DFT results

When CsKNiCl5 in Imm2 is calculated with HSE06 (remark: doubtful: the cell and its end members may not have kept one structure), the energy of mixing from K2NiCl5 and Cs2NiCl5 in the I4mm structure is 9.068 meV/atom.